* hafnium orthosilicate (F-43m), uniaxially strained by -1.2% along [110]: DFT (r2SCAN) crystal density 3.271 g/cm³, avg. NN distance r_NN 1.669 angstrom, distance from hafnium to the closest atom in its first coordination shell 1.926 angstrom, distance from Hf to its farthest first-shell neighbor 1.933 angstrom, mean transverse normal strain 0.475 % [observed: unstrained HfSiO4 (hafnon (zircon type), I41/amd): density 6.97 g/cm³]
* KHgPS4 (I-4): DFT (r2SCAN) (remark: doubtful) hole eff. mass (directional harmonic avg.) 2.760 mₑ
* Au3Cu (I4/mmm): DFT (PBEsol) elastic modulus C13 156.2 GPa, elastic modulus C33 202.8 GPa, elastic modulus C44 41.44 GPa, Poisson's ratio (Hill) 0.435
* V7Ir (I4/mmm): hybrid DFT (HSE06) bulk modulus K 239 GPa
* Pb5S2SeTe2 (I4mm), (110) plane strained biaxially by +0.8%: HSEsol calculated band gap E_g 0.91 eV
* Ga4As3Bi (P-43m), [001], [110] shear strain component = +4.5%: DFT-LDA (remark: doubtful: the k-mesh, or the interpolation on it, may be too coarse) strain-induced change in total energy 6.548 meV atom⁻¹, shear stress 1.979 GPa
* ordered Cd0.5Hg0.5S (R3m): rev-vdW-DF2 V/N 26.0 Å³/atom
* Ti8Ge (I4/mmm), uniaxially strained by +1% along [110]: GFN1-xTB (tight binding) strain-induced change in total energy 0.604 meV atom⁻¹, axial stress under uniaxial loading (tensile positive) 1.049 GPa